Calculated properties

Within DD-RSH-CAM, S on a lattice site in diamond-cubic germanium (#227) (remark: an unsure finite-size correction; this method missed its lab check on levels) is found to have an emission width at 300 K (hole capture at charge 0) of 0.17 eV.
Pb on Al's site in wurtzite AlN (P63mc) was studied in DD-RSH-CAM (remark: a charge may not be stable; this method missed its lab check on levels), where its emission width at 300 K (hole capture at charge 0) equals 0.65 eV.